Simulation summary

one Cl atom replacing one O atom in amorphous In-Ga-Zn oxide (In:Ga:Zn atomic ratio 3:2:1), average over sites; HSE06 (remark: a learned potential made the glass; not checked against measurements; a lower hop is often missed; one hop doesn't show how mobile it is; the sites that gave a value needn't be typical); lowest Cl hopping barrier, q = +1: 1.79 eV
V_O defect in amorphous In-La oxide, In/La = 5/1, average over sites; DD-PBE0 (remark: a learned potential made the glass; not checked against measurements; only 4 of 12 sites gave a value; in r2SCAN it would probably ionise first at most sites; a larger cell would probably lower r2SCAN's barrier at most sites); lowest single-hop barrier, charge 0, vacancy moving: 1.67 eV
one Cl atom replacing one O atom in amorphous In-Ga-Zn oxide (In:Ga:Zn atomic ratio 5:1:6), average over sites; HISS (remark: a learned potential made the glass; not checked against measurements; a lower hop is often missed; one hop doesn't show how mobile it is; the sites that gave a value needn't be typical); lowest Cl hopping barrier, q = +1: 1.60 eV
one H substituting for O in amorphous In-Al-Zn oxide (In:Al:Zn = 3:1:2), average over sites; r²SCAN (remark: a learned potential made the glass; not checked against measurements; in r2SCAN it would probably ionise first at some sites); easiest single-hop barrier for hydrogen migration among the metal cations, charge state +1: 1.33 eV; lowest single-hop barrier from metal-bound H to hydroxyl, charge state +1: 0.98 eV
interstitial H in amorphous In-Sn-Zn oxide (In:Sn:Zn = 3:1:2), mean over sites; HSE06 (relaxed in HSE06) (remark: a learned potential made the glass; not checked against measurements; in r2SCAN it would probably ionise first at some sites; a larger cell would probably lower r2SCAN's barrier at some sites); easiest single-hop barrier for hydrogen migration among the metal cations, charge state -1: 0.81 eV
interstitial F in amorphous In-Ga-Zn oxide (In:Ga:Zn = 10:1:1), mean over 3 sites with 3 In around the defect's anion; HSE06 (remark: a learned potential made the glass; not checked against measurements; a lower hop is often missed; one hop doesn't show how mobile it is; the sites that gave a value needn't be typical); lowest F hopping barrier, q = -1: 1.42 eV
interstitial H in amorphous In-Sb-O with an In/Sb atomic ratio of 5/1, average over sites; DD-PBE0 (remark: a learned potential made the glass; not checked against measurements); smallest single-jump barrier for the proton to move to another O, charge +1: 0.69 eV
interstitial N2 molecule in amorphous In-Ga-Zn oxide (In:Ga:Zn = 2:1:3), average over sites adjacent to voids; HSE06 (remark: a learned potential made the glass; not checked against measurements; a lower hop is often missed; one hop doesn't show how mobile it is); lowest Em (single N2 hop, q = 0): 1.73 eV